With DFT-r2SCAN, we obtain for vacancy-mediated Os diffusion in Al3Sc (scandium trialuminide) (Pm-3m, No. 221) (on the Al sublattice, in a pair with one Al vacancy) (remark: not checked against measurements; activation energies built on it missed their lab check) a migration barrier (in all three dimensions) of 2.38 eV and a top of the highest hop in which the guest moves (above the lowest guest-vacancy pair) of 2.38 eV.
With DFT-PBEsol, we obtain for wurtzite Zn0.67Mg0.33O with La on 4.17% of the cation sites and compensating vacancies on 2.08% of the cation sites (stress-free, one quasi-random Zn29Mg16La2O48 cell, uniform polarization reversal through the layered hexagonal structure) (remark: the same calculation in r2SCAN+rVV10 missed its lab check; real films switch at far lower fields) an intrinsic coercive field from the path's steepest slope (forward) of 10.0 MV/cm and an intrinsic coercive field from the path's steepest slope (backward) of 9.7 MV/cm.